Calculated properties

| crystal | method | remark | reaction energy for separately adsorbed reactants and products [eV] |
|---|---|---|---|
| dissociation of adsorbed Ir(CF3C(O)CC(CF3)O)(CO)2 into adsorbed Ir(CO)2 and adsorbed CF3C(O)CC(CF3)O on Ir(100) | RPBE//rev-vdW-DF2 | this method puts whole depositions too far uphill | -0.57 |